Computed values

a-Dy0.6Zr0.4O1.7 deposited on GaN by r2SCAN with hybrid band edges (remark: a learned potential made the glass; 4f levels left out) -> hole barrier 1.328 eV
tetragonal Ti5Si4 (001)/cubic MgO (100) by r2SCAN+rVV10 with HSE06 band edges (remark: this method failed a lab check: a barrier's change between two metals on one substrate) -> electron barrier 2.61 eV, hole barrier 4.08 eV
rhombohedral PtCoO2 (01-12) deposited on tetragonal AuBr (001) by r2SCAN+rVV10 (remark: this method failed a lab check: work of separation) -> work of separation 0.38 J/m²
Pm-3m NiAl(111) on Pa-3 SrN2O6(111) by r2SCAN+rVV10 (remark: this method failed a lab check: work of separation) -> work of separation 1.10 J/m²
ZnS (110) contacted by MoNi4 by r2SCAN meta-GGA -> interface energy 1.29 J/m²
tetragonal VNi3 (101)/monoclinic Sr2B2O5 (001) by r2SCAN+rVV10 with HSE06 band edges (remark: this method failed a lab check: a barrier's change between two metals on one substrate) -> electron barrier 1.11 eV, hole barrier 5.06 eV
ZnO (10-10) contacted by PtGe by r2SCAN meta-GGA -> interface energy 1.16 J/m²
monoclinic Ti8Se3 (001) deposited on cubic AlP (110) by r2SCAN+rVV10 (remark: this method failed a lab check: work of separation) -> work of separation 2.04 J/m²
Ru(0001) on ZrO2(111) (baddeleyite structure) by r2SCAN+rVV10 with HSE06 band edges -> electron barrier 1.61 eV
3C-SiC (110) contacted by CuGa2 by r2SCAN with HSE06 band edges (remark: this method failed its lab check) -> electron barrier 0.74 eV, hole barrier 1.48 eV
Si (111) contacted by FeB4 by r2SCAN meta-GGA -> interface energy 1.19 J/m²
a-Hf0.7Y0.3O1.13N0.48 deposited on monolayer WSe2 by r2SCAN meta-GGA (remark: a learned potential made the glass; this method failed its lab check) -> insulator density 8.188 g/cm³, insulator's optical permittivity 4.922